Calculated properties

compound & symmetry & system & method & remark & result \\
\hline
RuNi₃Cu₂ & P3m1, No. 156 & - & r²SCAN & doubtful & C44 79.36 GPa; VRH Poisson's ratio 0.314; longitudinal wave velocity of the polycrystalline aggregate 5.801 km/s; transverse elastic wave velocity in the polycrystal 3.022 km/s; Debye temperature derived from elastic moduli 446.0 K \\
Mg₅SSe₄ & Immm, No. 71 & Sb on the S site, sublattice concentration 1/7 & HSE06 & - & calculated largest gap near E_F 1.066 eV; calculated gap between the highest occupied and lowest unoccupied levels 0.932 eV; M_tot per cell 1 Bohr magnetons; maximum site-projected spin moment 0.367 Bohr magnetons \\
Ca₅InSi₂ & Fmmm, No. 69 & neutral N interstitial, 32-atom cell, μ_i = μ_i(pure element) & PET-OMat-S (machine-learned potential) & - & formation energy -1.07 eV \\
Na2LiIrCl6 & R3 & neutral Ir vacancy, 40-atom cell & optB86b-vdW+U & - & M_tot per cell 3.001 Bohr magnetons; maximum site-projected spin moment 0.471 Bohr magnetons \\
Mg₃Cd₃STe₅ & P3m1, No. 156 & In on the Cd site (next to 3 S and 1 Te), sublattice concentration 1/12 & HSE06 & - & calculated gap between the highest occupied and lowest unoccupied levels 0.000 eV \\
La₂Ni₃AlGe₄ & P-4m2, No. 115 & Ga on the Ge site (site 1 of 3), with 12.5% gallium & HISS & - & DOS near E_F (about ±0.4 eV) 0.292 states/eV per atom \\
Mg₂SeTe & P4/mmm, No. 123 & - & HSE06 & - & volume per atom 23.4 Å³ per atom \\
Mg₃GaSn₄ & Pmmm, No. 47 & neutral H interstitial, 32-atom cell, μ_i = μ_i(pure element) & LDA & doubtful: it includes the strain energy of another functional's geometry & formation energy 0.54 eV \\
monoclinic cobalt metagermanate & - & neutral Ge-on-Co antisite defect (site 2 of 2), 40-atom cell, μ_i = μ_i(pure element) & r²SCAN+rVV10 & - & formation energy 1.32 eV \\
AlGa₅PAs₂Sb₃ & Cm, No. 8 & - & r²SCAN & - & volume per atom 25.3 Å³ per atom \\
HfTa₃Pt₄Si₄ & Pm, No. 6 & - & PET-OMAD-S (machine-learned potential) & - & formation energy -0.87 eV/atom \\
WRu3 & I4/mmm & - & r²SCAN+SOC & - & DOS near E_F (about ±0.2 eV) 0.811 states/eV per atom; Fermi velocity averaged over the Fermi surface 4.984 10⁵ m/s \\
hexagonal tungsten silicide & - & Sb on the Si site, sublattice concentration 1/18 & HSE06 & - & calculated gap between the highest occupied and lowest unoccupied levels 0.000 eV \\
(111) Ni₃Sb surface & Pm-3m, No. 221 & t_film = 8.5 Å & r²SCAN & - & specific surface energy 1.22 J/m2 \\
Ba₃Zn₃Ga & P-1, No. 2 & - & r²SCAN & - & lattice parameter along the a axis 5.168 Å; length of lattice vector b 6.180 Å; lattice parameter c 15.18 Å \\
HgZnSeTe & P3m1, No. 156 & neutral Hg-on-Zn antisite defect (next to 4 Te), supercell size: 32 atoms & MN12-SX & - & calculated gap between the highest occupied and lowest unoccupied levels 0.114 eV \\